harmonic transition-state theory on r²SCAN+rVV10//rev-vdW-DF2 run on SiHCl* -> SiH* + Cl* on PtSi(011) with Si termination, in the b < a < c setting (remark: the same calculation in rev-vdW-DF2 missed its lab check on barriers) finished: log10 of the forward rate constant in s⁻¹ at 200 °C = 8.0, log10 of the forward rate constant in s⁻¹ at 300 °C = 8.8, log10 of the forward rate constant in s⁻¹ at 400 °C = 9.3, log10 of the backward rate constant in site⁻¹ s⁻¹ at 300 °C and unit coverages = 4.2
rev-vdW-DF2 run on the reaction SiBrCH3* → CH3* + SiBr* on Si-terminated tetragonal MoSi2(112) (remark: this method missed its lab check; the surface itself rearranges) finished: activation energy (Ea) relative to the adsorbed reactant state = 1.18 eV